Compound & System & Method & Remark & Result \\
\hline
amorphous SiO2 with 4.1 F per nm² & etch step (*O)SiF3 + CF4(g) → *OCF3 + SiF4(g) (CF4 breaking the last Si-O back bond; once the site has reacted with 1 HF), at the Si that starts bonded to F at 1.56, F at 1.57, F at 1.57 and O at 1.61 Å, whose 1.61 Å bond breaks, 1.45 nm² cell & HSE06-D3(BJ)//r²SCAN+rVV10 & one edge is a state of the slab's back; one patch of a glass that a learned potential made; one site of one small amorphous model; the surface is metastable, as it has a lower form & calculated electronic gap of the starting thin slab model, counting surface states 7.63 eV; highest occupied level of the slab relative to the vacuum level before reaction -9.85 eV; slab conduction band minimum (CBM) including surface states, relative to vacuum, before reaction -2.22 eV; calculated thin-slab bandgap (transition state, surface states included) 4.14 eV; calculated band gap E$_g$ of the thin slab after reaction (surface states included, any gas-phase product removed) 7.64 eV; vacuum-referenced energy of the slab's highest occupied state after reaction and desorption of any volatile product -9.84 eV \\
amorphous Si$_3$N$_4$ with NH$_2$ and NH surface densities of 4.3 and 4.3 nm⁻² & etch step (*N)2(*NH)Si(NH2) + HF(g) + NH3(g) → (*N)2(*NH)SiF + NH3(g) + NH3(g) (HF replacing NH2, with NH3 as the proton's relay), scission of the 1.71 Å bond at the Si with starting Si-N bonds of 1.71, 1.71, 1.81 and 1.85 Å, in-plane cell area 1.16 nm² & HSE06-D3(BJ)//r²SCAN+rVV10 & one patch of a glass that a learned potential made; one site of one small amorphous model; the surface is metastable, as it has a lower form & calculated electronic gap of the starting thin slab model, counting surface states 4.34 eV; highest occupied level of the slab relative to the vacuum level before reaction -5.17 eV; slab conduction band minimum (CBM) including surface states, relative to vacuum, before reaction -0.83 eV \\
Si(111):H (1 H per top Si) & etch step (*Si)SiCl3 + H2O(g) → *SiH + SiCl3(OH)(g) (H2O breaking the last Si-Si back bond), simulation box with 1.15 nm² in-plane area & HSE06-D3(BJ)//r²SCAN+rVV10 & its k-points omit Γ, so the gap may be too wide & calculated electronic gap of the starting thin slab model, counting surface states 1.86 eV; highest occupied level of the slab relative to the vacuum level before reaction -5.62 eV; slab conduction band minimum (CBM) including surface states, relative to vacuum, before reaction -3.76 eV; calculated thin-slab bandgap (transition state, surface states included) 1.84 eV; calculated band gap E$_g$ of the thin slab after reaction (surface states included, any gas-phase product removed) 1.85 eV; vacuum-referenced energy of the slab's highest occupied state after reaction and desorption of any volatile product -5.29 eV \\